Calculated properties

| Crystal | Case | Method | ⟨d(Al-Al)⟩ to the surface before the kick [Å] | Mean Al–O anchoring bond length, pre-kick [Å] | net atomic charge from Bader analysis of the Al atom about to be kicked [e] | Mean Bader charge ⟨q_Al⟩ of its bonding partners before the recoil [e] | Mean Bader charge ⟨q_O⟩ of its bonding partners before the recoil [e] |
|---|---|---|---|---|---|---|---|
| clean Al(110) surface after addition of 8.9 O/nm² | recoil ejection of Al from the surface, Al kicked along the outward surface normal, bonded to the surface by 2 Al-Al and 4 Al-O bonds, 0.49 Å beneath the topmost atom, 0.90 nm² supercell, T = 0 K | DFT-r2SCAN | 2.66 | 1.79 | 2.47 | 2.45 | -1.68 |